Computed values

Formula	Space group	Case	Functional	Volume [Å³ per atom]
ordered GeS0.375Se0.625	C2/m	at 1 gigapascals	PET-OMat-S (machine-learned potential)	21.4